| Formula | Space group | Theory | Result |
|---|---|---|---|
| InAgGeS4(100) surface | I-4, #82 | r2SCAN+rVV10 | ionization energy 6.57 eV |
| Co4Nb9Ge | I4/mcm, #140 | r2SCAN, Reuss's bound at 300 K | Reuss bulk modulus at 300 K by r2SCAN 176.3 GPa |
| Ga2TeSe2 | Cc, #9 | r2SCAN+rVV10 | formation energy -0.57 eV/atom |
| columbite Nb2NiO6(211) surface | - | r2SCAN+U | ionization energy 6.82 eV |